DFT results

| Crystal | Symmetry | Case | Method | Result |
|---|---|---|---|---|
| niobium tantalum oxide NbTa2O6 | P-3m1 | - | WC | computed Eg 0.0 eV |
| K2BiCPO7 | P21/m | +3% uniaxial strain along [100] | PET-MAD-S 1.6 (machine-learned potential) | atomic volume 17 Å^3/atom |